DFT results

formula	functional	remark	thermochemical threshold at 0 K [eV]
gas-phase ion-pair formation e⁻ + WO2(OH)(OtBu) → WO(OH)(OtBu)⁺ + O⁻ + e⁻	ωB97M-V//ωB97X-D3(BJ)	not checked against measurements	12.69